Formula & Space group & Method & Bulk resistivity at room temperature [μΩ cm] \\
\hline
WC-type MoN & P-6m2 & DFT-PBEsol & 18.1 \\
PtMgLiSb & F-43m & DFT-r2SCAN & 41.9 \\